Simulation summary

Li$_4$CuNBrCl (Imm2, no. 44) | HSE06 | mean distance from Cl to its 6 nearest neighbours: 2.590 Å
Sr$_6$As$_3$ICl$_2$ (C2/m, no. 12) | r2SCAN | mean distance from Cl to its 6 nearest neighbours: 3.347 Å | mean distance from I to its 6 nearest neighbours: 3.426 Å
Na2In3BrCl4 (C2/m) | r2SCAN | mean distance from Cl to its 6 nearest neighbours: 3.075 Å
RbKTl$_2$Br$_2$Cl$_2$ (P2/m, no. 10) | HSE06 | mean distance from Cl to its 6 nearest neighbours: 3.336 Å | mean distance from Br to its 6 nearest neighbours: 3.336 Å
KNa$_2$TlBr$_3$Cl (Pm, no. 6) | HSE06 | mean distance from Cl to its 6 nearest neighbours: 3.093 Å | mean distance from Br to its 6 nearest neighbours: 3.167 Å
KNa2TlBrCl3 (Pm) | HSE06 | mean distance from Cl to its 6 nearest neighbours: 3.054 Å | mean distance from Br to its 6 nearest neighbours: 3.125 Å